First-principles data

When the scandium-lanthanum pair (Sc_Hf–La_Hf) in ferroelectric orthorhombic hafnium oxide is calculated with HSE06, the binding energy (positive if they attract) (La_Hf(-1) + Sc_Hf(-1) → La_Hf–Sc_Hf(-2)) is -0.11 eV.